Calculated properties

Within r2SCAN+rVV10, orthorhombic Ag2MnSiO4 (Pmn21) is found to have a magnetic moment per atom of 0.00 Bohr magnetons per atom.